First-principles data

revPBE predicts that the tungsten manganese oxide WMnO4 [No. 65] has a density of states within about 0.2 eV of the Fermi energy of 0.283 states/eV per atom, a spin polarization near the Fermi level of 50.92 % and a max. atomic spin moment ms of 3.838 Bohr magnetons. As measured, WMnO4 (P2/c) has an ordered moment of 4.42 μB (for Mn).

SevenNet-l3i5 (machine-learned potential) gives the bismuth aluminum oxide BiAl3O6 [No. 6] (remark: without LO-TO splitting) a highest-frequency Γ mode without LO–TO splitting of 1083 cm⁻¹.

PBE gives Ca2TeO5 [No. 15] (remark: doubtful: it includes the strain energy of another functional's geometry) a ΔHf of -1.96 eV atom⁻¹.

PBEsol gives InAlB2N4 [No. 156] an electron effective mass of 0.48 m_e.

PBEsol predicts that the iron indium oxide Fe2InO4 [No. 166] ((0001)-plane biaxial strain: -3%) has an average volume per atom of 11.5 Å3/atom.

LDA predicts that K2Sn2AsSb [No. 156] (-2% [1-100] uniaxial strain) (remark: doubtful: the gap is so narrow that the bands may be inverted) has an electron effective mass of 0.37 m_e.

PBEsol predicts that MnCoNi2 intermetallic [No. 216] has an average volume per atom of 10.9 Å3/atom.

PBE predicts that the platinum palladium silicide PtPdSi2 [No. 26] ((010)-plane biaxial strain: +3.6%) has a density of states within about 0.2 eV of the Fermi energy of 0.255 states/eV per atom, an elastic strain energy of 25.57 meV per atom and an avg. in-plane stress (+ = tension) of 7.113 GPa.